DFT results

* Pb2ZrTiO6 (space group P4mm, tetragonal), gap: own, wavelength: 633, pitch: 285, height: 316: r2SCAN, with independent particles film n at 633 nm 2.54, film extinction coefficient at 633 nm 0.00
* β-TaON (space group P21/c, monoclinic), gap: HSE06, wavelength: 633, pitch: 285, height: 948: r2SCAN+rVV10 with the gap of HSE06, with independent particles film n at 633 nm 2.79, film extinction coefficient at 633 nm 0.00